the reaction MoH2Cp2* → MoHCp2* + H* on Mo(321) precovered with 10.8 H per nm² (1.67 nm² cell) was studied in r²SCAN+rVV10//rev-vdW-DF2 (remark: the same calculation in rev-vdW-DF2 missed its lab check on clean surfaces' barriers), where its saddle-point energy with respect to the gaseous reactant equals -3.47 eV and its E$_{TS}$(covered) − E$_{TS}$(clean), both relative to the gas phase equals 1.53 eV.

Ir(CH$_{2}$CHCH$_{2}$)$_{3}$(ads) → Ir(CH$_{2}$CHCH$_{2}$)$_{2}$(CH$_{2}$CCH$_{2}$)(ads) + H(ads) on Ir(111) at a CH$_{2}$CHCH$_{2}$ precoverage of 1.9 nm⁻² (1.61 nm² cell) was studied in RPBE//rev-vdW-DF2 (remark: any barrier to entering the layer is left out), where its saddle-point energy with respect to the gaseous reactant equals 1.78 eV.

the reaction Rh(C2H4)2(Cp)* → Rh(C2H4)2* + (Cp)* on Rh(111) precovered with 10.2 O per nm² (1.57 nm² cell) was studied in RPBE//rev-vdW-DF2 (remark: the barrier may be too high, as the path starts above the reactants' lowest state; DFT didn't follow the whole path), where its saddle-point energy with respect to the gaseous reactant equals 2.05 eV.

Within RPBE//rev-vdW-DF2, the reaction CH3CH(CH3)OH* → CH3CH(CH3)O* + H* on Ru(0001) precovered with 1.9 (Cp) per nm² (1.59 nm² cell) (remark: any barrier to entering the layer is left out) is found to have a saddle-point energy with respect to the gaseous reactant of 0.97 eV.